Formula & Symmetry & Method & Result \\
\hline
GaRuO$_{4}$ & P2$_{1}$/c & r2SCAN meta-GGA & maximum sphere-projected spin moment 1.40 Bohr magnetons; E(best non-AM order) − E(best AM order) -3.1 meV per magnetic atom \\
CaPd$_{6}$Au$_{6}$ & Immm & r2SCAN meta-GGA & DOS at E$_{F}$ 0.47 per eV per atom \\
AgSnGeS$_{4}$ & Imma & r2SCAN meta-GGA & compression modulus 67 GPa \\
Zn$_{3}$Mn$_{9}$O$_{16}$ & P-4m2 & r²SCAN+U & compression modulus 153 GPa \\